DFT results

When CH2OH* on PF3-precovered Ir(111), 2.9 PF3 nm⁻² (surface cell area 1.03 nm²) is calculated with rev-vdW-DF2, the shortest bond from adsorbate C to surface Ir is 2.09 Å, the shortest bond from adsorbate O to surface Ir is 2.27 Å, the C-H bond length within the adsorbate is 1.10 Å, the C-O bond length within the adsorbate is 1.48 Å and the O-H bond length within the adsorbate is 0.98 Å.